First-principles data

CaYSeS (R3m), (11-20) surface, 4.0 Å film | PBEsol | work function Φ: 2.6 eV
MoReS$_3$Te (Pm, No. 6), free-standing 2D crystal, N = 5 layers | HSE06+D3(BJ) (remark: doubtful) | work function Φ: 3.8 eV
RuAsSe (P2$_1$, No. 4), (001) surface plane, film 8.5 angstroms in thickness | PBEsol | work function Φ: 4.9 eV
TiTaW$_2$ (Imm2, No. 44), (010) surface plane, film 4.5 angstroms in thickness | WC | work function Φ: 4.6 eV
YWO$_4$ (Cmmm, No. 65), (010) surface plane, film 13.8 angstroms in thickness | LDA | work function Φ: 4.4 eV
GdNiO3 (Pnma), (100) surface, 10.9 Å film | PBEsol | work function Φ: 5.6 eV
Ca3Zn2Si4 (C2/m), (001) surface, 16.2 Å film | HISS | work function Φ: 4.3 eV
Ba$_2$GaSn$_6$ (Fm$\bar{3}$m, No. 225), (110) surface plane, film 14.4 angstroms in thickness | optB88-vdW | work function Φ: 3.5 eV
MoPd$_5$ (P$\bar{6}$2m, No. 189), (10$\bar{1}$0) surface plane, film 12.4 angstroms in thickness | N12 | work function Φ: 4.5 eV
YNi2Cu4, (101) film, about 8 Å thick (on the ordered crystal's own axes) | HSE06 | work function Φ: 4.4 eV
IrAg2Zn8 (Immm), (010) surface, 10.1 Å film | HSE06 | work function Φ: 4.4 eV
AgCu$_2$, (11$\bar{2}$0)-oriented slab, approximately 8 Å thick, {211} in cubic notation | HSE06 | work function Φ: 4.3 eV
Ag6InAl (R-3), (11-20) surface, 7.6 Å film | HSEsol | work function Φ: 4.3 eV
Ti2Ta (P6/mmm), (10-11) surface, 11.3 Å film | rev-vdW-DF2 (remark: doubtful: a label or description may not fit the structure that was computed) | work function Φ: 4.6 eV
ZrV2 (P63/mmc), (10-10) surface, 13.4 Å film | r2SCAN+D3(BJ)+SOC | work function Φ: 3.6 eV
Y$_2$HfGa$_2$, (100)-oriented slab, around 14 Å in thickness, indices relative to the ordered structure's axes | HSE06 | work function Φ: 3.2 eV
Sc$_2$InN (P6$_3$/mmc, No. 194), (10$\bar{1}$0) surface plane, film 5.6 angstroms in thickness | HSE06 | work function Φ: 3.8 eV
LaY$_2$ScIn$_4$ (R$\bar{3}$m, No. 166), (11$\bar{2}$0) surface plane, film 13.1 angstroms in thickness | r2SCAN | work function Φ: 3.5 eV
Zr$_6$PdSe$_2$ (P$\bar{6}$2m, No. 189), (10$\bar{1}$0) surface plane, film 6.4 angstroms in thickness | r2SCAN | work function Φ: 3.6 eV
Mn2Fe3Al4 (P-3m1), (10-10) surface, 7.1 Å film | HSE06 (remark: doubtful) | work function Φ: 3.9 eV
BaMgAgGa (R3m, No. 160), (11$\bar{2}$0) surface plane, film 9.4 angstroms in thickness | r2SCAN | work function Φ: 3.2 eV
La$_6$Co$_2$N (C2/m, No. 12), (110) surface plane, film 7.5 angstroms in thickness | HSE06 | work function Φ: 2.5 eV
BaAuSn, (100)-oriented slab, about 10 Å thick, orientation given in the ordered crystal's axes, with germanium in place of the outermost tin | r2SCAN | work function Φ: 2.6 eV
Ca$_2$Bi$_3$ (C2/m, No. 12), (110) surface plane, film 12.0 angstroms in thickness | LDA | work function Φ: 4.2 eV